Formula  System  Method  Remark  E$_a$ for diffusion [eV]
excess chlorine atom in a-MoN  in one cell, at the highest saddle of the easiest endless path, with nearby atoms Mo 2.24, Mo 2.32, Mo 2.41, Mo 2.43, N 2.44, N 2.47, N 2.56 Å away, without zero-point energy  PBEsol on rescaled r2SCAN geometries  not checked against measurements; a site's energy may be too low, if the glass itself settled; a most stable site has a host atom moved to another place, and a lower one may have been missed; for H in metallic glasses such barriers are mostly above the measured ones; a learned potential made the glass  4.46
excess chlorine atom in a-Ta$_{36}$Si$_{14}$N$_{50}$  in one cell, at the highest saddle of the easiest endless path, with nearby atoms Si 2.12, N 2.29, Ta 2.45, Ta 2.85, Ta 3.09 Å away, without zero-point energy  PBEsol on rescaled r2SCAN geometries  not checked against measurements; the glass itself settled at a site, which makes this unsure; for H in metallic glasses such barriers are mostly above the measured ones; a learned potential made the glass  3.84
an extra F atom in amorphous TiN  mean over cells, without zero-point energy  RPBE on rescaled r2SCAN geometries  not checked against measurements; a cell of the glass isn't fully settled; a most stable site has a host atom moved to another place, and a lower one may have been missed; for H in metallic glasses such barriers are mostly above the measured ones; a learned potential made the glass  2.79
excess chlorine atom in a-WN  averaged over supercells, no ZPE correction  RPBE on rescaled r2SCAN geometries  not checked against measurements; a most stable site has a host atom moved to another place, and a lower one may have been missed; the glass itself settled at a site, which makes this unsure; leaves out a cell with no converged saddle; for H in metallic glasses such barriers are mostly above the measured ones; a learned potential made the glass  4.19
an extra F atom in amorphous MoN  in one cell, at the highest saddle of the easiest endless path, with nearby atoms Mo 2.06, Mo 2.07, Mo 2.14, N 2.21, N 2.23, N 2.33, Mo 2.51 Å away, without zero-point energy  PBEsol on rescaled r2SCAN geometries  not checked against measurements; a most stable site has a host atom moved to another place, and a lower one may have been missed; for H in metallic glasses such barriers are mostly above the measured ones; a learned potential made the glass  3.35
excess chlorine atom in a-Ta$_4$N$_5$  in one cell, at the highest saddle of the easiest endless path, with nearby atoms Ta 2.47, N 2.53, N 2.55, Ta 2.55, N 2.58, Ta 2.60, Ta 2.78, N 2.81, Ta 2.81, Ta 2.96 Å away, without zero-point energy  RPBE on rescaled r2SCAN geometries  not checked against measurements; a most stable site has a host atom moved to another place, and a lower one may have been missed; an unconverged hop may be higher; for H in metallic glasses such barriers are mostly above the measured ones; a learned potential made the glass  3.00
an extra N atom in amorphous Ta36Si14N50  mean over cells, without zero-point energy  RPBE on rescaled r2SCAN geometries  not checked against measurements; the glass itself settled at a site, which makes this unsure; a saddle's energy may be too low, if the glass itself settled; a cell of the glass isn't fully settled; exchange with the host's own atoms wasn't searched, and may be easier; for H in metallic glasses such barriers are mostly above the measured ones; a learned potential made the glass  2.61
an extra O atom in amorphous Ta4N5  in one cell, at the highest saddle of the easiest endless path, with nearby atoms Ta 1.99, Ta 2.04, Ta 2.18, Ta 2.34 Å away, without zero-point energy  r2SCAN  not checked against measurements; a most stable site has a host atom moved to another place, and a lower one may have been missed; a lower path may have been missed; for H in metallic glasses such barriers are mostly above the measured ones; a learned potential made the glass  3.70
excess fluorine atom in a-Ti$_{35}$Si$_{22}$N$_{43}$  in one cell, at the highest saddle of the easiest endless path, with nearby atoms Si 1.76, Ti 1.98, N 2.30 Å away, without zero-point energy  RPBE on rescaled r2SCAN geometries  not checked against measurements; the glass itself settled at a site, which makes this unsure; for H in metallic glasses such barriers are mostly above the measured ones; a learned potential made the glass  2.02
excess carbon atom in a-Ta$_{36}$Si$_{14}$N$_{50}$  in one cell, at the highest saddle of the easiest endless path, with nearby atoms N 1.42, Si 1.83, Ta 2.10, Ta 2.11, Ta 2.26 Å away, without zero-point energy  RPBE on rescaled r2SCAN geometries  not checked against measurements; the glass itself settled at a site, which makes this unsure; for H in metallic glasses such barriers are mostly above the measured ones; a learned potential made the glass  2.64
excess chlorine atom in a-Ti$_{37}$Al$_{27}$C$_{36}$  in one cell, at the highest saddle of the easiest endless path, with nearby atoms Al 2.35, Al 2.44, Ti 2.46, Ti 2.47, Ti 2.86 Å away, without zero-point energy  RPBE on rescaled r2SCAN geometries  not checked against measurements; a site's energy may be too low, if the glass itself settled; a most stable site has a host atom moved to another place, and a lower one may have been missed; for H in metallic glasses such barriers are mostly above the measured ones; a learned potential made the glass  1.94
excess fluorine atom in a-W$_2$N  in one cell, at the highest saddle of the easiest endless path, with nearby atoms W 2.06, W 2.08, W 2.26, W 2.51 Å away, without zero-point energy  PBEsol on rescaled r2SCAN geometries  not checked against measurements; a cell of the glass isn't fully settled; a most stable site has a host atom moved to another place, and a lower one may have been missed; for H in metallic glasses such barriers are mostly above the measured ones; a learned potential made the glass  2.58